DFT results

Q: What does rSCAN give for TlAl2CAs [P4mm] (remark: doubtful: it includes the strain energy of another functional's geometry)?
A: The enthalpy of formation is 0.0 eV atom⁻¹.

Q: What does r²SCAN give for Co₄NiSi₁₀ [C2/m] (+1.6% uniaxial strain along [001])?
A: The average DOS within approximately ±0.4 eV of the Fermi level is 0.263 states/eV per atom, the elastic strain energy is 1.592 meV/atom and the axial stress under uniaxial loading (tensile positive) is 2.514 GPa.

Q: What does MACE-MPA-0+D3(BJ) (machine-learned potential) give for Mg3ZnO4 [R-3m]?
A: The enthalpy of formation is -2.6 eV atom⁻¹.

Task: estimate the GGA-PBEsol result for Th₂N₂S [I4/mmm] (remark: doubtful).
Answer: direction-averaged hole mass m_h (harmonic mean) 0.858 m₀